Computed values

We ran r2SCAN meta-GGA on K₂Hf₂O₅ (space group Pnna) and found that its electron effective mass along b is 1.0 m0, its me* along c is 1.7 m0 and its me* along a is 2.2 m0. We ran r2SCAN+rVV10 on C₁₃H₁₅NO₄S (space group P2₁) and found that its electron effective mass along b is 2.1 m0, its effective mass mn* for electrons 12° away from [101] is 6.7 m0 and its effective mass mn* for electrons 16° away from [101̄] is 42 m0. When Cs3VO2S2 (space group Imm2) is calculated with r2SCAN+rVV10, the electron effective mass along b is 2.2 m0, the me* along a is 5.0 m0 and the me* along c is 16 m0. We ran r2SCAN+rVV10 on C16H12Cd3N2O16 (space group P-1) and found that its me* along a is 2.0 m0, its effective mass mn* for electrons 7° away from [011̄] is 14 m0 and its effective mass mn* for electrons 23° away from [011] is 21 m0.